HSE06 at r2SCAN's lattice run on diamond cubic Si (space group Fd-3m), Au on Si's site next to interstitial H, charge +1, C1 symmetry finished: bond length H-Si (at the defect, 64-site cell, one k-point) = 1.645 Å
RPBE on rescaled r2SCAN geometries run on iridium monosilicide (IrSi) (space group Pnma), free-standing [010] nanowire (d = 0.74 nm), 10 atoms per unit cell, composition Ir₅Si₅ (remark: functionals differ widely on its moments; its moments gain little, and may vanish with more k-points) finished: largest atomic magnetic moment = 0.00 μB
r2SCAN+rVV10 run on bare Cu(111), reaction W(CO)6 → W(CO)5* + CO* (dissociative adsorption), 0.88 nm² cell finished: Bader charge of the reacting Cu atom at the transition state = 0.05 e, Bader charge of the reacting W atom at the transition state = 1.55 e, Bader charge of the reacting C atom at the transition state = 0.69 e
HSE06 on r2SCAN geometries run on amorphous InGaZnO₄ generated with a cooling rate of 270 K/ps, O atom (bonded to 2 In and 2 Ga at 1.86 to 2.26 Å), pristine, quenched model 1 (remark: such values missed their lab check; a learned potential made the glass; the sign means little, as η is near 1) finished: quadrupole coupling C_Q of ¹⁷O = 2.41 MHz
ωB97M-V//ωB97X-D3(BJ) run on the gas-phase dissociation SiF(NH2)⁻ → Si(NH2)⁻ + F (remark: not checked against measurements; a ground state's spin is unsure; the ion is at best metastable) finished: dissociation energy at 0 K = 6.06 eV
r²SCAN run on Mg-doped tetragonal (P42/nmc) ZrO₂ with Mg on 6.25% of cation sites and compensating vacancies on 3.12% of O sites, coherent with the (001) plane of the polar phase at 0% biaxial strain, in its own most stable orientation, one SQS supercell (Zr₃₀Mg₂O₆₂) (remark: not checked against measurements; the tetragonal cell is distorted, and is tetragonal only on average) finished: shortest edge of the pseudocubic cell = 5.077 Å, middle edge of the pseudocubic cell = 5.086 Å, longest edge of the pseudocubic cell = 5.257 Å
optB88-vdW//rev-vdW-DF2 run on bond-breaking step that turns adsorbed CH₃N(CH₃)CH₂CN(CH₂)CH₃ into adsorbed CH₃N(CH₃)CH₂CN(CH)CH₃ plus hydrogen adatom on Al/Co-terminated CoAl(110) (remark: not checked against measurements) finished: reaction energy (each species adsorbed separately) = -0.41 eV
PBEsol run on Be-substituted rocksalt MgO (1 Be_Mg per 16-f.u. cell), (111) film clamped to the lattice of VN, space group Cm, pseudocubic axes a ≤ b ≤ c (remark: not checked against measurements) finished: lattice constant a = 4.130 Å, lattice constant b = 4.130 Å, lattice constant c = 4.141 Å, volume per formula unit = 17.64 Å³, largest deviation of a cell angle from 90° = 1.7 degrees
HISS run on α-quartz silicon dioxide, P_O center, net magnetization 0 μB (q = +3), 1 μB (q = +2) (remark: it has rearranged away from the named sites; one charge is never the lowest (negative U); a lower electronic state was found; an unsure charge correction; such values missed their lab check) finished: relaxation energy (charge +3, from the geometry of charge +2) = 2.11 eV, relaxation energy (charge +2, from the geometry of charge +3) = 2.87 eV
CCSD(T)//ωB97X-D3(BJ) run on the gas-phase dissociative ionization e⁻ + AlFBr → AlF⁺ + Br + 2 e⁻ (remark: not checked against measurements) finished: thermochemical threshold energy at 0 K = 11.82 eV
RPBE on r2SCAN+rVV10 geometries run on a shorted capacitor of wurtzite Al0.67Sc0.33N (0001) between Pt(111) electrodes, 8 cation planes thick, ordered alloy with zigzag chains of the rarer cation, fcc Pt strained to fit the film, abrupt single-domain model, with 1/3 H added for each outermost cation at its top interface (remark: not checked against measurements; such voltages were far off in lab checks, mostly with the wrong sign) finished: built-in voltage (top electron barrier minus bottom, at zero displacement field) = 0.04 V
RPBE//r2SCAN+rVV10 run on otherwise clean Si₀.₂₅Ge₀.₇₅(001)(2×1) of an unrelaxed epilayer lattice-locked to silicon, −3.0% biaxial strain, reaction H* + H* → H2(g) (recombinative desorption) at neighbouring atoms of two dimers in one row (Si-H and Si-H), in-plane supercell area 2.36 nm² (remark: not checked against measurements; a state with two lone dangling bonds may have a lower, spin-polarized form; one random arrangement of the alloy) finished: reaction energy (to the separated products) = 1.30 eV, reaction energy (to the adsorbed products, before desorption) = 1.32 eV, desorption energy of the gaseous product = -0.02 eV